Calculated properties

Calculations on LaCo6Sn4 (P-6m2, no. 187) with r2SCAN meta-GGA yield a magnetic moment at the La site of -0.06 μB.
Calculations on HfZrTa4 (F-43m) with r2SCAN meta-GGA yield a magnetic moment at the Hf site of 0.26 μB, a magnetic moment at the Zr site of 0.36 μB and a magnetic moment at the Ta site of 0.09 μB.
With r2SCAN meta-GGA, we obtain for Mo4Fe25 (I-43m) a magnetic moment at the Mo site of -0.69 μB.
With r²SCAN+U, we obtain for RbBa2VF8 (P2/m) a magnetic moment at the V site of 1.54 μB.
Calculations on NiVSe4 (Cm, no. 8) with r²SCAN+rVV10 yield a magnetic moment at the Ni site of 0.34 μB and a magnetic moment at the V site of 1.27 μB.
Calculations on NaBaMnCl6 (C2, no. 5) with r²SCAN+U+rVV10 yield a magnetic moment at the Mn site of 3.78 μB.
With r²SCAN+U, we obtain for AcScPuO6 (P-31c) a magnetic moment at the Pu site of 2.12 μB and a magnetic moment at the O site of -0.08 μB.
Calculations on Hf2FeCo (P4/mmm) with r2SCAN meta-GGA yield a magnetic moment at the Hf site of -0.27 μB, a magnetic moment at the Fe site of 1.16 μB and a magnetic moment at the Co site of 1.28 μB.
With r2SCAN meta-GGA, we obtain for Ta5Mn6Al (Immm, no. 71) a magnetic moment at the Al site of -0.03 μB.
Calculations on FeCoIrZn (F-43m, no. 216) with r2SCAN meta-GGA yield a magnetic moment at the Fe site of 3.10 μB, a magnetic moment at the Co site of 1.74 μB, a magnetic moment at the Ir site of 0.41 μB and a magnetic moment at the Zn site of -0.04 μB.
With r²SCAN+rVV10, we obtain for CsLiNbCl6 (P-31c, no. 163) a magnetic moment at the Nb site of 0.65 μB.
Calculations on RbAg2IrBr8 (P-1, no. 2) with r²SCAN+rVV10 yield a magnetic moment at the Ir site of 0.21 μB.
Calculations on SrMn(PO4)2 (P-3, no. 147) with r²SCAN+U yield a magnetic moment at the Mn site of 2.60 μB.
Calculations on Li3NpPu2Te6 (C2/m, no. 12) with r²SCAN+rVV10 yield a magnetic moment at the Np site of 3.81 μB and a magnetic moment at the Pu site of 4.98 μB.
Calculations on MnRh4Al5 (P4/mmm) with r2SCAN meta-GGA yield a magnetic moment at the Mn site of 3.05 μB.
With r²SCAN+rVV10, we obtain for CsEuS2 (R-3m, no. 166) a magnetic moment at the Eu site of 6.32 μB and a magnetic moment at the S site of -0.18 μB.